First-principles data

Task: estimate the HSE06-D3(BJ)//r2SCAN+rVV10 result for the reaction [C2H3O2]* + Mo(PhEt)2 → [C2H3O2]Mo(PhEt)* + PhEt (Mo(PhEt)2 = bis(ethylbenzene)molybdenum) at a full inhibitor layer of acetic acid (bound by AcOH + OH* → C2H3O2* + H2O; 3.4 per nm²), less one molecule per cell, on amorphous SiO2 with 4.1 OH per nm² (1.45 nm² cell) (remark: not checked against measurements; from a constrained structure, not a true saddle; one patch of a glass that a learned potential made; the constraint may raise the top; the products lie above the transition state; the slab has a lower form).
Answer: apparent barrier (transition state vs. separated reactants) 1.03 eV